Within r2SCAN molecular dynamics, a recoiling O atom in HfO2 (monoclinic baddeleyite structure, axes a < b < c, β = 99°, bonded to 3 Hf, 192-atom cell at 0 K, kicked about 3° off [010], 40° from pointing at a bonded neighbour, on a line that passes 1.2 Å from the O atom 2.5 Å ahead) (remark: this method missed its lab check in oxides; from the kinematics of one head-on collision with a free atom) is found to have a lowest H ion impact energy that can deliver the threshold recoil for any residual damage of 96.8 eV, a lowest He ion impact energy that can deliver the threshold recoil for any residual damage of 33.7 eV, a lowest B ion impact energy that can deliver the threshold recoil for any residual damage of 22.4 eV, a lowest F ion impact energy that can deliver the threshold recoil for any residual damage of 21.8 eV, a lowest Ar ion impact energy that can deliver the threshold recoil for any residual damage of 26.4 eV and a lowest As ion impact energy that can deliver the threshold recoil for any residual damage of 37.2 eV.